First-principles data

melt-quenched amorphous InGaZnO₄ (quench rate 3 K/ps), hydroxyl's O at interstitial H (charge -1; with two electrons trapped on metals) by LAK on r2SCAN geometries (remark: such values missed their lab check; a learned potential made the glass; some sites may ionize in a larger cell; some sites aren't minima in HSE06; most sites include a lasting rearrangement of the glass; most sites are probably less stable than at charge +1) -> mean magnitude of the ¹⁷O quadrupolar coupling constant C_Q over the 4 sites coordinated by 1 In and 1 Ga 6.54 MHz, mean magnitude of the ¹⁷O quadrupolar coupling constant C_Q over the 3 sites coordinated by 1 In and 1 Zn 5.84 MHz, mean magnitude of the ¹⁷O quadrupolar coupling constant C_Q over the 3 sites coordinated by 1 In and 2 Zn 5.19 MHz